Simulation summary

PET-OMat-S (machine-learned potential) gives Ag3In4Sn in #6 a shear modulus (Hill average) of 8.34 GPa and a Young's modulus (Hill average) of 23.56 GPa.